Formula, Space group, Case, Functional, Remark, Result
GeSi2O6, C2, +1.2% uniaxial strain along [001], DFT-PBEsol, -, "energy relative to the unstrained cell 0.389 meV/atom; uniaxial stress, positive in tension 1.070 GPa"
cubic boron arsenide, F-43m, +1.12% shear strain between [001] and [110], GFN1-xTB (tight binding), -, energy relative to the unstrained cell 0.793 meV/atom; shear stress 1.725 GPa
spinel MgGa2O4, Fd-3m, -3% biaxial strain in the (001) plane, SevenNet-0 (machine-learned potential), -, "energy relative to the unstrained cell 11.06 meV/atom; mean in-plane stress, positive in tension -5.721 GPa"
Fe3Mn, C2/m, -1% biaxial strain in the (001) plane, MEAM (force field), -, "energy relative to the unstrained cell 1.295 meV/atom; mean in-plane stress, positive in tension -1.796 GPa"
Ti2Si3C5, R3m, +0.8% uniaxial strain along [1-100], SevenNet-l3i5+D3(BJ) (machine-learned potential), -, "energy relative to the unstrained cell 0.499 meV/atom; uniaxial stress, positive in tension 1.798 GPa"
RhCo3, P-6m2, +3.6% uniaxial strain along [0001], PET-OMat-S (machine-learned potential), -, "energy relative to the unstrained cell 14.39 meV/atom; uniaxial stress, positive in tension 10.70 GPa"
tetragonal SrZrO3, I4/mcm, -2% uniaxial strain along [110], DFT-PBE, -, "energy relative to the unstrained cell 4.233 meV/atom; uniaxial stress, positive in tension -4.856 GPa"
wurtzite Si0.5Ge0.5, -, +2.4% uniaxial strain along [11-20], GFN1-xTB (tight binding), -, "energy relative to the unstrained cell 4.262 meV/atom; uniaxial stress, positive in tension 2.416 GPa"
SnPbSTe, Pmmn, "+2.4% uniaxial strain along [001], other dimensions held", PET-OMat-S (machine-learned potential), -, "energy relative to the unstrained cell 2.890 meV/atom; uniaxial stress, positive in tension 1.163 GPa"
LuYO3, R3c, -1.5% uniaxial strain along [11-20], PET-MAD-S 1.6+D3(BJ) (machine-learned potential), -, "energy relative to the unstrained cell 1.742 meV/atom; uniaxial stress, positive in tension -2.640 GPa"
ordered PbTi0.5Hf0.5O3, Pmm2, -1% biaxial strain in the (001) plane, DFT (LDA), -, "energy relative to the unstrained cell 2.193 meV/atom; mean in-plane stress, positive in tension -2.498 GPa"
TaNbN2, Imm2, +3% biaxial strain in the (001) plane, PET-MAD-S 1.6 (machine-learned potential), -, "energy relative to the unstrained cell 41.70 meV/atom; mean in-plane stress, positive in tension 20.16 GPa"
H2CdO2, P-3m1, -1% biaxial strain in the (0001) plane, r²SCAN+D3(BJ), -, "energy relative to the unstrained cell 1.152 meV/atom; mean in-plane stress, positive in tension -1.576 GPa"
HfZrGe2O8, C2/m, "+1.5% uniaxial strain along [010], other dimensions held", MACE-MPA-0 (machine-learned potential), -, "energy relative to the unstrained cell 3.109 meV/atom; uniaxial stress, positive in tension 5.741 GPa"
MnCdTe2, Cm, +1.2% uniaxial strain along [010], MACE-MPA-0 (machine-learned potential), -, "energy relative to the unstrained cell 0.619 meV/atom; uniaxial stress, positive in tension 0.467 GPa"
Al4GaIn2P7, Imm2, -0.5% biaxial strain in the (001) plane, MACE-MPA-0 (machine-learned potential), -, "energy relative to the unstrained cell 0.400 meV/atom; mean in-plane stress, positive in tension -0.575 GPa"
NiPtCoFe, Pmmm, "-1.5% uniaxial strain along [010], other dimensions held", DFT-PBEsol, doubtful, energy relative to the unstrained cell 2.923 meV/atom
SrTiO3 (strontium titanate), P6_3/mmc, "+3.6% biaxial strain in the (0001) plane, other dimensions held", rigid-ion Morse (force field), -, "energy relative to the unstrained cell 32.16 meV/atom; mean in-plane stress, positive in tension 10.44 GPa"
InS (indium monosulfide), -, "two-dimensional structure, -0.75% biaxial strain in its plane", PET-OMat-S (machine-learned potential), -, "energy relative to the unstrained cell 0.875 meV/atom; mean in-plane stress, positive in tension -0.569 N/m"
ZnTe, F-43m, +0.75% biaxial strain in the (001) plane, MACE-MPA-0 (machine-learned potential), -, "energy relative to the unstrained cell 0.569 meV/atom; mean in-plane stress, positive in tension 0.404 GPa"
CrCa2O4, I4/mmm, -1.5% biaxial strain in the (001) plane, MACE-MPA-0 (machine-learned potential), -, "energy relative to the unstrained cell 4.131 meV/atom; mean in-plane stress, positive in tension -3.809 GPa"
GeSb2Te4, -, "sheet, +2% biaxial strain in its plane", DFT-PBE, -, "energy relative to the unstrained cell 5.332 meV/atom; mean in-plane stress, positive in tension 2.007 N/m"
Al2Ga3InN6, Cm, +1.5% biaxial strain in the (010) plane, PET-OMat-S (machine-learned potential), -, "energy relative to the unstrained cell 5.755 meV/atom; mean in-plane stress, positive in tension 5.091 GPa"
Sn2Ni3Sb2, C2/m, +2.25% shear strain between [010] and [100], SevenNet-0 (machine-learned potential), -, energy relative to the unstrained cell 0.505 meV/atom; shear stress 0.385 GPa
BiFe2AlO6, R3, "-4.5% biaxial strain in the (0001) plane, other dimensions held", MACE-MPA-0 (machine-learned potential), -, "energy relative to the unstrained cell 53.51 meV/atom; mean in-plane stress, positive in tension -19.11 GPa"
graphite (carbon), P6_3/mmc, +1% biaxial strain in the (0001) plane, vdW-DF, -, "energy relative to the unstrained cell 6.293 meV/atom; mean in-plane stress, positive in tension 10.57 GPa"
Al2ZnNi, P2_1/m, +2% biaxial strain in the (010) plane, PET-OMat-S (machine-learned potential), -, "energy relative to the unstrained cell 6.180 meV/atom; mean in-plane stress, positive in tension 3.499 GPa"
cubic scandium nitride, -, "+2% biaxial strain in the (001) plane, other dimensions held", SevenNet-l3i5 (machine-learned potential), -, "energy relative to the unstrained cell 12.73 meV/atom; mean in-plane stress, positive in tension 8.354 GPa"
cubic perovskite barium zirconate, -, +2.4% biaxial strain in the (110) plane, PW91, -, "energy relative to the unstrained cell 15.09 meV/atom; mean in-plane stress, positive in tension 6.552 GPa"
Sn4Ni4CuAg7, Pm, -2% biaxial strain in the (010) plane, MACE-MPA-0 (machine-learned potential), -, "energy relative to the unstrained cell 4.222 meV/atom; mean in-plane stress, positive in tension -2.133 GPa"
HfZrO4, Pc, -1.5% biaxial strain in the (001) plane, DFT-PBE, -, "energy relative to the unstrained cell 6.740 meV/atom; mean in-plane stress, positive in tension -5.920 GPa"
GaB3N2P2, Imm2, +0.8% biaxial strain in the (010) plane, PBE+D3(BJ), -, "energy relative to the unstrained cell 1.672 meV/atom; mean in-plane stress, positive in tension 2.326 GPa"